Simulation summary

| Crystal | Case | Theory | Remark | Attacked-B Bader charge [e] | Partial charge (Bader) on the leaving N [e] |
|---|---|---|---|---|---|
| amorphous SiBCN with 8% H (modelled as Si28B24N54C8H10) | reaction B-N + HBr → B-Br + H-N of one molecule with one B-N bond, at one 1.44 Å bond picked as typical, with the attacked B bonded to 2 N and 1 C, and the leaving N to 1 H and 2 B at angles of 104° and 114° to the bond, before the molecule comes | r2SCAN+rVV10 | the glass is a bond-switching model | 2.16 | -2.00 |